First-principles data

Formula  Case  Method  sum of the sphere-projected local magnetic moments on the Si(SiH)F$_2$ at 63.56 fs [μ_B]  sum of the sphere-projected local magnetic moments on the Si(SiH)F$_2$ at 74.91 fs [μ_B]
Si(111), with one H on each top Si atom, then modified (added HF: 1.7 per nm²)  recoil ejection of Si(SiH)F2 from the surface, kick along the outward normal to the group Si(SiH)F2 as a whole, which has 3 Si-Si bonds to the surface and whose Si lies 2.98 Å below the highest atom, 1.15 nm² cell at 0 K, one trajectory after a recoil of 24.88 eV  r2SCAN molecular dynamics  0.21  0.22